| formula | symmetry | method | remark | magnetization M [Bohr magnetons per atom] |
|---|---|---|---|---|
| AgTiS2 | P63/mmc | PBEsol | - | 0.00 |
| trigonal HfZrO | P31m | r²SCAN | - | 0.00 |
| Sb5Se5S2 | C2/m | r²SCAN+rVV10 | - | 0.00 |
| orthorhombic AgCuVO4 | Pnma | r²SCAN+U | - | 0.00 |
| hexagonal PaOs2 | P63/mmc | r²SCAN | - | 0.00 |
| triclinic Mg2Zn2Si3As6S | P1 | r²SCANh | - | 0.00 |
| SnSe | R3m | HSE06 | - | 0.00 |
| monoclinic La4Ir2Sn3Ge2 | C2/m | r²SCAN | - | 0.00 |
| trigonal Zr5TiN6 | P-3m1 | r²SCAN | - | 0.00 |
| tetragonal Hg2SiSe4 | I-42m | r²SCAN+rVV10 | - | 0.00 |
| trigonal Ba16Ga8TaNb7O48 | P3m1 | r²SCAN | - | 0.00 |
| trigonal NiCuAl3 | P-3m1 | r²SCAN | - | 0.00 |
| monoclinic PtPHS | Pc | r²SCAN | - | 0.00 |
| orthorhombic Sn2SbS2I3 | Cmc21 | r²SCAN+rVV10 | - | 0.00 |
| cubic LiTaIrAl | F-43m | HSE06 | - | 0.00 |
| orthorhombic Sc2GaSi | Amm2 | r²SCAN | - | 0.00 |
| HgZn5Se3S3 | Pmm2 | r²SCAN | - | 0.00 |
| trigonal Cu2Al3 | P-3m1 | r²SCAN | - | 0.00 |
| monoclinic Ca3MgTa2N6 | C2/m | HSEsol | - | 0.00 |
| orthorhombic Pd3AgH4 | Pbam | r²SCAN | - | 0.00 |
| monoclinic La2FeInO6 | C2/m | r²SCAN+U | - | 0.00 |
| SrSe3 | P42/ncm | r²SCAN+rVV10 | - | 0.00 |
| trigonal Li2In4Se4S | P-3m1 | r²SCAN+rVV10 | - | 0.00 |
| rhombohedral Li2BaNd2Sc2Te6 | R-3m | r²SCAN | 4f moments left out | 0.00 |
| monoclinic LiAgIn2Te4 | Pc | r²SCAN | - | 0.00 |
| Mg2PtCu | Fm-3m | r²SCAN+rVV10 | - | 0.00 |
| HfZrOs2Sb2 | P-4m2 | r²SCAN | - | 0.00 |
| monoclinic Lu2WO6 | P2/c | r²SCAN | - | 0.00 |
| WMn2B4 | Immm | r²SCAN | - | 0.60 |
| tetragonal SrLaC4 | P4/mmm | r²SCAN | - | 0.00 |
| Zr2Tc2C3 | C2/m | PBEsol | - | 0.00 |
| cubic LiTaCoIn | F-43m | r²SCAN+rVV10 | - | 0.00 |